Ba$_{2}$NF(0001) on a strontium telluride (100) substrate / r2SCAN+rVV10 with HSE06 band edges / E$_{v}$(Ba$_{2}$NF) - E$_{v}$(SrTe): 0.955 eV / E$_{c}$(Ba$_{2}$NF) - E$_{c}$(SrTe): 0.596 eV
V$_{4}$C [I4$_{1}$/amd] / r²SCAN / magnetic moment per atom: 0.00 Bohr magnetons per atom
Pnnm RuP2(010) on I-42m Cu2CdSnTe4(101) / r2SCAN+rVV10 with HSE06 band edges / E$_{v}$(RuP$_{2}$) - E$_{v}$(Cu$_{2}$CdSnTe$_{4}$): -0.834 eV / E$_{c}$(RuP$_{2}$) - E$_{c}$(Cu$_{2}$CdSnTe$_{4}$): -0.300 eV
Im-3m K(110) on P63/mmc Ru(10-10) / r2SCAN+rVV10 / work per unit area to separate the interface into two free surfaces: 1.36 J m-2 / minimum distance across the interface d$_{min}$: 3.28 Å / contact potential difference: -2.48 eV